Computed values

## OsB in P-6m2
DFT-r2SCAN results
calculated density: 16.19 g/cm³
mean NN distance: 2.196 Å
unit cell dimension a: 2.883 Å
lattice parameter c: 2.866 Å
average distance from the Os site to its 6 nearest neighbors: 2.196 Å
experiment: a = 2.876, c = 2.871 Å (WC type)